{"compound": "Al2 As1 S4", "space_group": "P4/nnc", "method": "r2SCAN shifted to the HSE06 gap", "onset of direct absorption at 1 per μm [eV]": 3.06, "theoretical onset above band gap [eV]": 0.06, "onset of direct absorption at 10 per μm [eV]": 3.20, "direct absorption at 589 nm [per μm]": 0.00, "efficiency of an ideal solar cell 0.5 μm thick by direct absorption [%]": 3.9}
{"compound": "Li8 O6 Ti1", "space_group": "P63cm", "method": "r2SCAN shifted to the HSE06 gap", "onset of direct absorption at 1 per μm [eV]": 6.01, "theoretical onset above band gap [eV]": 0.05, "onset of direct absorption at 10 per μm [eV]": 6.18, "direct absorption at 589 nm [per μm]": 0.00, "efficiency of an ideal solar cell 0.5 μm thick by direct absorption [%]": 0.0}
{"compound": "NaCmNb4O12", "space_group": "I4/mmm", "method": "r2SCAN shifted to the HSE06 gap", "onset of direct absorption at 1 per μm [eV]": 3.74, "theoretical onset above band gap [eV]": 0.95, "onset of direct absorption at 10 per μm [eV]": 4.17, "direct absorption at 589 nm [per μm]": 0.00, "efficiency of an ideal solar cell 0.5 μm thick by direct absorption [%]": 0.6}
{"compound": "Al1 B2 Bi1 O6", "space_group": "C2", "method": "r2SCAN shifted to the HSE06 gap", "onset of direct absorption at 1 per μm [eV]": 6.03, "theoretical onset above band gap [eV]": 0.48, "onset of direct absorption at 10 per μm [eV]": 6.14, "direct absorption at 589 nm [per μm]": 0.00, "efficiency of an ideal solar cell 0.5 μm thick by direct absorption [%]": 0.0}
{"compound": "SiBr2F10", "space_group": "P21/c", "method": "r2SCAN+rVV10 shifted to the HSE06 gap", "onset of direct absorption at 1 per μm [eV]": 5.31, "theoretical onset above band gap [eV]": 0.28, "onset of direct absorption at 10 per μm [eV]": 6.20, "direct absorption at 589 nm [per μm]": 0.00, "efficiency of an ideal solar cell 0.5 μm thick by direct absorption [%]": 0.0}
{"compound": "CH6BeBr3P", "space_group": "Pc", "method": "r2SCAN+rVV10 shifted to the HSE06 gap", "onset of direct absorption at 1 per μm [eV]": 6.03, "theoretical onset above band gap [eV]": 0.15, "onset of direct absorption at 10 per μm [eV]": 6.37, "direct absorption at 589 nm [per μm]": 0.00, "efficiency of an ideal solar cell 0.5 μm thick by direct absorption [%]": 0.0}
{"compound": "C6H2Cl3NO2", "space_group": "P-1", "method": "r2SCAN+rVV10 shifted to the HSE06 gap", "onset of direct absorption at 1 per μm [eV]": 3.51, "theoretical onset above band gap [eV]": 0.02, "onset of direct absorption at 10 per μm [eV]": 3.66, "direct absorption at 589 nm [per μm]": 0.00, "efficiency of an ideal solar cell 0.5 μm thick by direct absorption [%]": 1.2}
{"compound": "Cs4 F12 Mg3 Pb1", "space_group": "R-3m", "method": "r2SCAN shifted to the HSE06 gap + SOC", "onset of direct absorption at 1 per μm [eV]": 6.31, "theoretical onset above band gap [eV]": 0.37, "onset of direct absorption at 10 per μm [eV]": 6.31, "direct absorption at 589 nm [per μm]": 0.00, "efficiency of an ideal solar cell 0.5 μm thick by direct absorption [%]": 0.0}